Calculated properties

Si(001)/Si$_{2}$N$_{2}$O system, Si dangling bond (backed by three Si, a centre of the Pb family) with added F near the interface, 0.9 Å deep in Si, measured from interface 1
functional: HSE06
remark: one site in one model; the site was built around H, so may be tight; a lower structure may be missing; not checked against measurements
binding energy (positive if bound) relative to interstitial F 8.0 Å into the Si (Fermi level at the VBM of Si): 2.13 eV
binding energy (positive if bound) relative to interstitial F 8.0 Å into the Si (Fermi level at mid-gap of Si): 2.82 eV
binding energy (positive if bound) relative to interstitial F 8.0 Å into the Si (Fermi level at the CBM of Si): 2.76 eV